Calculated properties

When the capture of a free electron by vapor-phase RuBr2(CO)2 with dissociation to RuBr2(CO)⁻ + CO is calculated with CCSD(T)//ωB97X-D3(BJ) (remark: not checked against measurements), the thermochemical threshold energy at 0 K is -1.67 eV. We ran r2SCAN+rVV10 on single Pt atom on suspended single-layer 1T-ZrS2 with one V_S in the top face (adsorption from the upper side, relaxed) and found that its Bader charge of Pt is -0.91 e, its Hirshfeld moment of Pt is 0.00 μB, its net spin moment is 0 μB and its shortest Pt-Zr distance is 2.64 Å. We ran B2GP-PLYP-D3(BJ)//ωB97X-D3(BJ) on the Cl⁻ + MoO2Cl(OH2)⁺ ion-pair channel of gas-phase MoO2Cl2(OH2) under electron impact (remark: not checked against measurements) and found that its thermochemical threshold energy at 0 K is 7.75 eV. When Al(N(CH3)2)F2* → AlF2* + N(CH3)2* on IrAl(110) (mixed Al/Ir termination) is calculated with r2SCAN+rVV10//rev-vdW-DF2 (remark: this method puts whole depositions too far uphill), the reaction energy (each species adsorbed separately) is 0.32 eV.